Simulation summary

Zr2Ni3Si5 (Ibam)
functional: r2SCAN meta-GGA
bulk elastic modulus: 176 GPa

monoclinic K5OCl (C2/c)
functional: r²SCAN+rVV10
density of states at the Fermi level: 0.30 per eV per atom

monoclinic yttrium metaphosphate (YP3O9) (Cc)
functional: r2SCAN meta-GGA
m_e*: 0.57 m_0

CaYCuTeSe2 (Cmcm)
functional: r²SCAN+rVV10
mean atomic volume: 25.2 Å³/atom

rhombohedral KAcS2 (R-3m)
functional: r²SCAN+rVV10 shifted to the HSE06 gap
index of refraction at 589 nm for light polarized perpendicular to the c-axis: 2.19
refractive index along the c axis at 589 nm: 2.07

tetragonal CrAg8 (I4/mmm)
functional: r2SCAN meta-GGA
imaginary part of the dielectric constant due to interband transitions at 0.5 eV: 120
imaginary part of the dielectric constant due to interband transitions at 0.75 eV: 74
imaginary part of the dielectric constant due to interband transitions at 1 eV: 31
imaginary part of the dielectric constant due to interband transitions at 1.25 eV: 16
imaginary part of the dielectric constant due to interband transitions at 1.5 eV: 11
imaginary part of the dielectric constant due to interband transitions at 2 eV: 6.5

Ni2Ga (P63/mmc)
functional: r2SCAN meta-GGA
unscreened Drude ħω_p: 4.57 eV
smallest principal value of unscreened ħω_p: 3.14 eV
energy of the lowest plasmon mode: 14.89 eV
localised surface plasmon Q factor (−ε_1/ε_2) for 633 nm light: 0.58
α_s (opaque sample): 38 %
visible light transmittance of a 10 nm film: 39 %

orthorhombic YI2F (Immm)
functional: r²SCAN+rVV10
average Bader volume of Y: 14.7 Å^3
average Bader volume of I: 51.4 Å^3
average Bader volume of F: 17.5 Å^3

triclinic KAg2IrBr8 (P-1), 193Ir Mössbauer resonance
functional: r²SCAN+rVV10
Ir Mössbauer isomer shift with respect to iridium metal: -1.59 mm/s

monoclinic Ge3SbTe6 (P21/m)
functional: r²SCAN+rVV10
calculated band gap including spin-orbit coupling: 0.00 eV

orthorhombic HfRh6In5 (Cmmm)
functional: r2SCAN meta-GGA
absorption cross section per unit volume of a small sphere in water from 400 to 700 nm: 15 μm²/μm³
absorption cross section per unit volume of a small sphere in water from 700 to 1350 nm: 5.8 μm²/μm³

monoclinic TlAuSnS3 (P21/m)
functional: r²SCAN+rVV10
energy separation between the two highest valence bands: 0.01 eV